DFT results

rev-vdW-DF2 run on the sublimation 1/2 Fe2(C4H14NSi2)4(s) → FeC8H28N2Si4(g) (C4H14NSi2 has SMILES C[SiH](C)[N-][SiH](C)C), molecular crystal, space group P-1, 1 formula unit per primitive cell (remark: this method missed its lab check on differences between like compounds; probably too high, as the crystal has no thermal expansion or disorder; the crystal's bond lengths may be wrong, to judge by measurements) finished: subl. entropy (298 K, 1 bar) = 314 J/(mol K)
rev-vdW-DF2 run on solid Pb(C9H16NS2)2 (C9H16NS2 has SMILES CCN(C(=S)[S-])C1CCCCC1), P-1 molecular crystal with 2 formula units in the primitive unit cell (remark: this method missed its lab check on differences between like compounds; probably too high, as the crystal has no thermal expansion or disorder) finished: subl. entropy (298 K, 1 bar) = 277 J/(mol K)